* trigonal Co₃Ir (P3m1): DFT (r2SCAN) DOS near E_F (about ±0.4 eV) 0.893 states/eV per atom, DOS spin polarization near E_F -40.93 %, max. atomic spin moment m_s 2.018 μ_B
* tetragonal AlAs (aluminium arsenide) (I4/mmm): DFT (r2SCAN) DOS near E_F (about ±0.4 eV) 0.308 states/eV per atom
* orthorhombic SnPtS₂Te₂ (Imm2), -2% uniaxial strain parallel to [010]: DFT (PBEsol) DOS near E_F (about ±0.4 eV) 0.276 states/eV per atom, strain energy E_s 1.373 meV per atom, applied uniaxial stress (σ > 0 for tension) -0.856 GPa
* hexagonal Mn₃GeSn₂ (P6/mmm), ferromagnetic: PBEsol+SOC DOS near E_F (about ±0.4 eV) 0.670 states/eV per atom, max. atomic spin moment m_s 2.401 μ_B, maximum magnitude of the site-projected orbital moment 0.026 μ_B
* orthorhombic Co₅NiSn₆ (Cmmm), in the unit cell of Co₅NiAl₆: DFT (r2SCAN) DOS near E_F (about ±0.4 eV) 0.566 states/eV per atom
* rhombohedral Zr₂Ti₅C₃N₄ (R3m), under biaxial strain of -1.2% in the (0001) plane: DFT (PBEsol) DOS near E_F (about ±0.4 eV) 0.304 states/eV per atom, strain energy E_s 5.222 meV per atom, average in-plane normal stress (+ tensile, − compressive) -6.631 GPa
* monoclinic ordered Ba₀.₅Sr₀.₅Ga (C2): DFT-LDA DOS near E_F (about ±0.4 eV) 0.630 states/eV per atom
* orthorhombic Hf₃Cr₂In₃ (Immm), spin-restricted: mBEEF DOS near E_F (about ±0.4 eV) 1.057 states/eV per atom